HSE06 with r2SCAN's spin-orbit shift predicts that 1L-HfSe$_{2}$/1L-ZrSeS has a calculated E$_{g}$(ZrSeS) of 1.38 eV and a calculated E$_{g}$(HfSe$_{2}$) of 1.13 eV.